DFT results

calcite-type AlBO3 [R-3c], gap: G0W0 by G0W0@r2SCAN -> calculated G0W0 direct quasiparticle gap 9.58 eV
intermetallic Y$_{2}$ThRu$_{6}$ [C2/m, no. 12] by r2SCAN -> ρ 10.42 g/cm³, atomization energy per atom 6.07 eV atom⁻¹, DOS at E$_{F}$ 0.777 per eV per atom
intermetallic ThSc$_{3}$Ru$_{4}$ [R$\bar{3}$m, no. 166] by r2SCAN -> transport spin polarisation P$_{t}$ (negative for minority spin) 0.00 %, lowest Drude plasma frequency in any crystal direction 3.80 eV, maximum plasma frequency over all directions 3.94 eV, product of bulk resistivity and electron mean free path 17.1 10⁻¹⁶ Ω m², best-axis ρλ product 16.8 10⁻¹⁶ Ω m², resistivity scaling figure of merit ρ$_{0}$ × λ (worst axis) 17.5 10⁻¹⁶ Ω m²
Ag3Sn5P6 [I-43m], temperature: 900, bands: hse06, carriers: electrons, doping: 19 by phonons at Γ and the response to a field (r2SCAN) -> total (electronic + ionic) dielectric constant passed to AMSET 19.4, effective POP energy 15 meV
orpiment (arsenic trisulfide), temperature: 600, bands: hse06, doping: 21 by Boltzmann transport at a constant relaxation time (r2SCAN's bands fitted to HSE06's, with spin-orbit coupling) -> S (p-type, 10²¹ cm⁻³, 600 K, constant τ) 105 uV/K, m*$_{cond}$ (p = 10²¹ cm⁻³, T = 600 K) 1.78 m_e, p-type Fermi surface complexity factor N$_{v}$*K* (10²¹ cm⁻³, 600 K) 1.1, p-type PF_max (600 K, τ = 10 fs) 20.2 μW/(cm K²), maximum p-type power factor along the best axis at 600 K (τ = 10 fs) 36.7 μW/(cm K²), thermoelectric power factor (PF) anisotropy ratio, best/worst axis, with hole doping optimised for the best axis (T = 600 K) 3.1
Zn2AuInSn2Te8 [P-4] by r2SCAN -> calculated bandgap energy 0.70 eV
Os4Te3Se5 [Pm] by r2SCAN+rVV10 -> V/N 20.1 Å^3/atom
Ti$_{3}$C$_{2}$Se [P$\bar{3}$m1, no. 164] by r2SCAN -> V/N 12.4 Å^3/atom